Calculated properties

crystal, theory, interatomic distance between the central barium atom and the iodine atom of the ligand [Å], intrinsic atomic orbital charge on the central Ba [e], QTAIM charge on the central Ba [e]
gaseous BaI2, PBE0-D3(BJ), 3.110, 1.81, 1.54